DFT results

- silicon (Si), V_Si–V_Si, charge -1, spin 1/2, about Cs symmetry, nucleus: Si with 4 Si at 2.35 to 2.37 Å, 8.86 Å from the atom with the most spin, mean of 2 alike: r²SCAN on HSE06 geometries (remark: the ground state is unsure; may not be the lowest state of this charge; may be spin-contaminated; not the lowest state that a search found) atomic spin population (Voronoi partitioning) -0.028 electrons